DFT results

Zr₅AlSn₃ in P6₃/mcm was studied in r2SCAN, where its net magnetic moment μ equals 0.00 μB/atom.